Simulation summary

At the r2SCAN level, ordered Hf₀.₇₅Zr₀.₂₅N [C2/m, No. 12] shows a shortest distance between two atoms of 2.231 Å. At the PBEsol level, the (11-20) surface of L11 PtPd [R-3m] (5.5 Å film) shows a calculated band gap of 0.00 eV. At the LDA level, a sheet of Ga4Te2SeS [Cm] (2 layers) shows a calculated smallest direct gap of 1.134 eV. At the LDA level, Mn substituting for Cr in WCrSi4 [C2/m] (1 in 6) shows a density of states within about 0.4 eV of the Fermi level of 0.211 states/eV per atom, a net spin moment of the cell of 0.002 μB and a largest spin moment on one atom of 0.001 μB.